Computed values

Nb5CN4 in R-3m by DFT (PBEsol) => enthalpy of formation -1.11 eV per atom